First-principles data

Crystal	Symmetry	System	Functional	Remark	Formation energy [eV]
Ge7Si	R3	neutral Si vacancy, 32-atom cell, Ge-rich	PET-MAD-S 1.6 (machine-learned potential)	-	2.63
Ge3Si3N8	Pm	neutral Ge vacancy (site 2 of 3), 28-atom cell, from the pure elements	SevenNet-0+D3(BJ) (machine-learned potential)	-	8.82
HgBa2CuO4	P4/mmm	neutral Ba vacancy, 32-atom cell, from the pure elements	DFT (LDA)	-	7.33
ordered In0.5Ga0.5P	P3m1	neutral phosphorus-on-gallium antisite defect (site 1 of 3), vs. pure elements, 36 atoms/cell	DFT-PBE	doubtful	2.45
W2Mo2S7Te	Cm	neutral sulfur-site vacancy (site 2 of 7), vs. pure elements, 24 atoms/cell	PET-OMAD-S (machine-learned potential)	doubtful: it includes the strain energy of another functional's geometry	3.37
NbO	Pm-3m	neutral H interstitial, 24-atom cell, O-rich	r2SCAN+rVV10	doubtful: it includes the strain energy of another functional's geometry	-0.23
PtPdSi2	Pmn21	neutral Si vacancy (site 2 of 2), under +1.6% of biaxial strain in the (001) plane (on the ordered crystal's own axes), 32-atom cell, from the pure elements	DFT-PBE	doubtful: it includes the strain energy of another functional's geometry	0.81
Ba2ZrTiO6	Fm-3m	neutral Ba vacancy, 40-atom cell, from the pure elements	DFT-PBE	doubtful: it includes the strain energy of another functional's geometry	8.24
CsOs2O6	I41/amd	neutral Cs vacancy, 36-atom cell, from the pure elements	DFT-r2SCAN	-	4.10
ordered Si0.5Ge0.25Sn0.25	P3m1	neutral silicon-site vacancy (next to 1 Ge and 3 Sn), vs. pure elements, 36 atoms/cell	DFT-PBE	doubtful	1.00
MoGeSi	I4mm	neutral interstitial carbon, vs. pure elements, 27 atoms/cell	DFT-PBEsol	-	3.92
LiMgVO4 (lithium magnesium vanadium oxide)	Cmcm	neutral magnesium-on-vanadium antisite defect, vs. pure elements, 28 atoms/cell	DFT-PBEsol	-	8.52
MgZn3S2Se2	P3m1	neutral selenium self-interstitial, vs. pure elements, 32 atoms/cell	DFT-PBE	-	1.97
ordered W0.5Mo0.5Al5	P312	neutral aluminum-site vacancy (site 5 of 5), vs. pure elements, 36 atoms/cell	SCAN	doubtful: it includes the strain energy of another functional's geometry	2.19
CSi3	P-4m2	neutral C vacancy, 32-atom cell, Si-rich	DFT-PBEsol	-	1.85
Y2TaNbO8	C2	neutral Y vacancy (site 1 of 2), 24-atom cell, from the pure elements	DFT-PBEsol	-	14.85